rev-vdW-DF2 gives the band of the scissor of CH2 bonded to C and Si (one mode per cell) at the reacting site after the step O-H* + Si(nPr)(OMe)3 → O-Si(nPr)(OMe)2* + MeOH on SiO2 (amorphous, surface OH: 4.1 nm⁻²) (supercell cross-section 1.5 nm²) (remark: not checked against measurements; one small patch, and a learned potential made the glass; the product may have lower forms) an infrared intensity (per cell, field normal to the surface) of 2.2 km/mol. GGA-PBEsol predicts that the band of the Si-H stretch of SiH bonded to three Si (the higher in wavenumber of 2 such; 2 modes per cell) at the reacting site after the step Si-H* + Hf(NEtMe)4 → Si-Hf(NEtMe)3* + HNEtMe on H-terminated Si(111) (one H per surface Si atom) (supercell cross-section 1.2 nm²) (remark: not checked against measurements; the product may have lower forms; rough, from few k-points) has an infrared intensity (per cell, summed over both in-plane directions) of 0.7 km/mol.